Calculated properties

* amorphous InGaZnO4 of low density (5.53 g/cm³), O atom (bonded to 2 Ga and 1 Zn; 3.30 Å from the defect) at interstitial H (charge -1; as a hydroxyl; nearest metals Ga at 2.6 Å, Ga at 2.7 Å, Zn at 2.8 Å, In at 2.9 Å and In at 3.0 Å): HSE06 on r2SCAN geometries (remark: such values missed their lab check; a learned potential made the glass; metals trap two of the electrons, and in HSE06 such forms are almost never as stable as charge +1; includes a lasting rearrangement of the glass) nuclear quadrupole coupling constant C_Q of ¹⁷O 5.49 MHz